(100)-oriented Nb10Ta surface (C2/m), 16.2 Å film by HSE06 hybrid DFT => DOS within ~0.2 eV of E_F 1.089 states/eV per atom
half-Heusler GePtTi (F-43m) by r²SCAN+rVV10 => calculated VBM–CBM gap 1.10 eV
ClCuH3N (I2_13), point defect S_Cl, 1 in 8 by DFT (PBEsol) => net spin magnetic moment per cell 0.941 Bohr magnetons, max. atomic spin moment m_s 0.173 Bohr magnetons
Cl5Cs2Sc (P4/mmm), point defect I_Cl (6-fold site), 1 in 20 by r2SCAN meta-GGA => substitutional energy 1.62 eV